Calculated properties

compound & symmetry & case & functional & mean distance from Zr to its 7 nearest neighbours [Å] \\
\hline
Hf$_{3}$Ni$_{2}$Pt$_{4}$Zr$_{3}$ & P-1 & superlattice with a 2 + 2 repeat & DFT-r2SCAN & 2.797 \\